Calculated properties

Rb3SbTe3 [R3m, no. 160] by LDA => theoretical lowest direct band-gap energy E_dir 0.784 eV
ordered InSe0.75S0.25 [R3m, no. 160], +1% [11-20] uniaxial strain, lateral dimensions fixed by r²SCAN+D3(BJ)-ATM => theoretical lowest direct band-gap energy E_dir 0.850 eV
GaGe2Sb [I-42d, no. 122] by HSE06 (remark: doubtful) => theoretical lowest direct band-gap energy E_dir 0.256 eV
aluminum carbide (Al2C) [P6_3/mmc, no. 194] by HSE06 => theoretical lowest direct band-gap energy E_dir 1.156 eV
Li2TiN2 [P-3m1], +1.2% uniaxial strain along [1-100] by LDA+U => theoretical lowest direct band-gap energy E_dir 1.799 eV
Al4Se4BrClI2 [P1], on the lattice of Al4Te4BrClI2 by GW (G0W0@r²SCAN) => theoretical lowest direct band-gap energy E_dir 4.119 eV
RbTaSCl4 [C2, no. 5], ε_biax = +2% in the (010) plane by r²SCAN50 => theoretical lowest direct band-gap energy E_dir 6.381 eV
Rb2SCl6 [Fm-3m], +0.5% uniaxial strain along [111] by PBEsol => theoretical lowest direct band-gap energy E_dir 2.343 eV
orthorhombic Sb2Se3 [Pnma], -3% biaxial strain in the (010) plane by GW (G0W0@HSE06) => theoretical lowest direct band-gap energy E_dir 1.377 eV [experiment: unstrained Sb2Se3 (Pnma): smallest direct gap 1.22 eV]
Mn2OSe [Fdd2, no. 43] by r²SCAN50 => theoretical lowest direct band-gap energy E_dir 5.275 eV, largest single-site spin moment (m_max) 4.302 Bohr magnetons
CdBeSe2 [I-42d], on the lattice of MgBeSe2 by HSE06 => theoretical lowest direct band-gap energy E_dir 2.990 eV
ordered Ba0.25Sr0.5Ca0.25Te [P2/m, no. 10] by MN15 => theoretical lowest direct band-gap energy E_dir 3.434 eV
zinc selenide (ZnSe), +1% [110] uniaxial strain, lateral dimensions fixed by PBEsol => theoretical lowest direct band-gap energy E_dir 1.169 eV [experiment: unstrained ZnSe (F-43m): band gap 2.7 eV (bulk)]
Ra2LaSbO6 [R-3, no. 148], ε_[11-20] = -1.5%, uniaxial by HSE06 => theoretical lowest direct band-gap energy E_dir 5.629 eV
ordered Sn0.25Si0.25Ge0.5 [R3m, no. 160], at a pressure of 2 GPa by HSE12 => theoretical lowest direct band-gap energy E_dir 0.598 eV
K2ZnPbO4 [P2/m], on the lattice of K2CdPbO4 by HSE06 => theoretical lowest direct band-gap energy E_dir 2.348 eV
ordered Cs1.5Rb0.5PdTe2 [C2, no. 5], at a pressure of 1 GPa by HSE06 => theoretical lowest direct band-gap energy E_dir 1.564 eV
ordered In0.5Ga0.25Al0.25P [R3m, no. 160] by evGW0@PBEsol => theoretical lowest direct band-gap energy E_dir 1.811 eV
zirconium platinum nickel germanide (Zr4Pt3NiGe4) [R3m, no. 160] by r²SCAN0 => theoretical lowest direct band-gap energy E_dir 2.562 eV
cadmium actinium oxide (CdAc2O4) [I4/mmm, no. 139] by PBEsol => theoretical lowest direct band-gap energy E_dir 2.628 eV
silver aluminum sulfide (AgAlS2) [P3m1, no. 156], ε_biax = -1.6% in the (11-20) plane by HSE06 => theoretical lowest direct band-gap energy E_dir 3.142 eV, energy relative to the unstrained structure 5.131 meV atom⁻¹, average of the two in-plane principal stresses (tension taken as positive) -2.802 GPa [experiment: unstrained AgAlS2 (chalcopyrite, I-42d): band gap 3.13 eV]
ordered MgAs0.5P3.5 [P1, no. 1] by r2SCAN => theoretical lowest direct band-gap energy E_dir 0.829 eV
zirconium tin platinum sulfide (Zr2Sn2PtS10) [P-3m1, no. 164], at a pressure of 1 GPa by r²SCAN+D3(BJ) => theoretical lowest direct band-gap energy E_dir 1.416 eV
Cu3TaSSe3 [R3m, no. 160] by HSE06 => theoretical lowest direct band-gap energy E_dir 3.096 eV